{"formula": "ScInN₂", "sg": "P4/mmm", "case": "-1.5% axial strain in the [001] direction", "xc": "DFT (PBE)", "volume [Å³/atom]": 12.3}
{"formula": "HfTiN₂", "sg": "Pmmn", "case": "+1.5% biaxial strain parallel to (001)", "xc": "DFT (PBE)", "volume [Å³/atom]": 11.0}
{"formula": "In₂Al₂As₃Bi", "sg": "Pm", "xc": "r2SCAN meta-GGA", "volume [Å³/atom]": 27.7}
{"formula": "BaSrHf₂O₆", "sg": "P4/mmm", "case": "-1% biaxial strain parallel to (001)", "xc": "DFT (PBE)", "volume [Å³/atom]": 14.2}
{"formula": "VGeSi", "sg": "Fdd2", "xc": "r2SCAN meta-GGA", "volume [Å³/atom]": 13.5}
{"formula": "ZrTi2N3", "sg": "Immm", "case": "-3% biaxial strain in the (001) plane", "xc": "r2SCAN meta-GGA", "volume [Å³/atom]": 10.0}
{"formula": "Ge₂ZrSnO₆", "sg": "R3m", "xc": "DFT (PBEsol)", "volume [Å³/atom]": 14.0}
{"formula": "La₂I₃Br₃", "sg": "P-6", "case": "-2% biaxial strain parallel to (11-20)", "xc": "DFT (PBEsol)", "volume [Å³/atom]": 33.1}